With GGA-PBE, we obtain for a Te atom occupying an As lattice site (site 2 of 2) in In6P3As2Sb in P3m1, trigonal (1 out of 6) (remark: doubtful: it includes the strain energy of another functional's geometry) a substitution energy of 0.21 eV.

Calculations on Sb substituting for Sn (site 1 of 3) in SnSiC2 in P3m1 (1 in 9) with GGA-PBEsol (remark: doubtful) yield a net spin moment of the cell of 0.263 μB and a largest spin moment on one atom of 0.012 μB.